Computed values

TiV₃O₈ (Cmmm, No. 65)
functional: LDA
density of states N(E) averaged over approximately E_F ± 0.4 eV: 0.531 states/eV per atom
DOS spin polarization near E_F: 66.75 %
maximum spin magnetic moment on a single atom: 0.769 μ_B

rock-salt SrS (Fm-3m), N substituting for S, 1 in 27
functional: LDA
total spin moment per cell: 1 μ_B
maximum spin magnetic moment on a single atom: 0.750 μ_B